Simulation summary

| compound | symmetry | system | functional | result |
|---|---|---|---|---|
| Sn3Se2Te(100) surface | Immm | thickness t = 8.7 Å | DFT-r2SCAN | mean distance to the nearest neighbour 2.814 Å; distance between the film's outermost nuclei 6.821 Å; shortest distance between two atoms 2.768 Å |
| Ir2P | - | (111)-oriented slab, thickness ≈ 10 Å, Ru substituted for the outermost Ir | DFT-PBE | mean distance to the nearest neighbour 2.398 Å; height between the outermost atoms 7.894 Å; distance from a replaced site to the nearest atom of the rest of the film 2.399 Å |
| beta-NiAl(110) surface | - | thickness t = 6.1 Å | DFT-PBE | mean distance to the nearest neighbour 2.463 Å; distance between the film's outermost nuclei 4.269 Å; shortest distance between two atoms 2.416 Å |
| CoAl(001) surface | C2/m | thickness t = 11.6 Å | DFT-PBEsol | mean distance to the nearest neighbour 2.445 Å; distance between the film's outermost nuclei 10.18 Å; shortest distance between two atoms 2.440 Å |
| TiRuGe | - | (001)-oriented slab, ~12 Å thick, indexed on the ordered crystal's axes, outermost Ti replaced by Ta | DFT-PBEsol | mean distance to the nearest neighbour 2.601 Å; height between the outermost atoms 9.717 Å; distance from a replaced site to the nearest atom of the rest of the film 2.576 Å |
| TaCo3 | R-3m | (0001) surface, 10.3 Å film | DFT-PBEsol | mean distance to the nearest neighbour 2.483 Å; distance between the film's outermost nuclei 8.239 Å; shortest distance between two atoms 2.439 Å |
| CSi3(11-20) surface | P3m1 | thickness t = 10.1 Å | DFT-PBEsol | mean distance to the nearest neighbour 1.999 Å; distance between the film's outermost nuclei 9.956 Å; shortest distance between two atoms 1.826 Å |
| B1 TaC(110) surface | - | thickness t = 6.3 Å | DFT-PBEsol | mean distance to the nearest neighbour 2.122 Å; distance between the film's outermost nuclei 4.713 Å; shortest distance between two atoms 2.078 Å |
| wurtzite InAs | P63mc | (10-10) surface, 7.5 Å film | DFT-PBEsol | mean distance to the nearest neighbour 2.595 Å; distance between the film's outermost nuclei 5.597 Å; shortest distance between two atoms 2.559 Å |
| Zr2N2S(11-20) surface | P6_3/mmc | thickness t = 5.4 Å | DFT (LDA) | mean distance to the nearest neighbour 2.144 Å; distance between the film's outermost nuclei 6.037 Å; shortest distance between two atoms 2.030 Å |
| Co4Pd(010) surface | Immm | thickness t = 3.5 Å | DFT-PBE | mean distance to the nearest neighbour 2.394 Å; distance between the film's outermost nuclei 2.402 Å; shortest distance between two atoms 2.352 Å |
| GaAlP2(11-20) surface | P3m1 | thickness t = 3.9 Å | DFT-PBE | mean distance to the nearest neighbour 2.306 Å; distance between the film's outermost nuclei 2.302 Å; shortest distance between two atoms 2.303 Å |
| δ′-NbN(10-10) surface | P6_3/mmc | thickness t = 10.3 Å | DFT-PBE | mean distance to the nearest neighbour 2.169 Å; distance between the film's outermost nuclei 9.075 Å; shortest distance between two atoms 2.133 Å |
| In2AlPAs2(11-20) surface | P3m1 | thickness t = 4.2 Å | DFT-PBE | mean distance to the nearest neighbour 2.479 Å; distance between the film's outermost nuclei 2.845 Å; shortest distance between two atoms 2.423 Å |
| Ga2AlSb3(100) surface | Imm2 | thickness t = 6.5 Å | DFT-r2SCAN | mean distance to the nearest neighbour 2.654 Å; distance between the film's outermost nuclei 4.873 Å; shortest distance between two atoms 2.639 Å |
| NaCl-type HfC(001) surface | - | thickness t = 6.9 Å | DFT-PBEsol | mean distance to the nearest neighbour 2.263 Å; distance between the film's outermost nuclei 4.605 Å; shortest distance between two atoms 2.224 Å |